compound & system & functional & mean Born effective charge of Sc [e] & mean Born effective charge of Hf [e] & mean Born effective charge of Zr [e] & mean Born effective charge of O [e] & mean Born effective charge of H [e] \\
\hline
cation-anion co-doped m-Hf0.5Zr0.5O2 (P21/c), Sc on 3.12% of cation sites, H on 1.56% of anion sites & no applied stress, one SQS realization with cell contents Zr16Hf15ScO63H & r²SCAN+rVV10 & 3.91 & 5.16 & 5.24 & -2.61 & -0.90 \\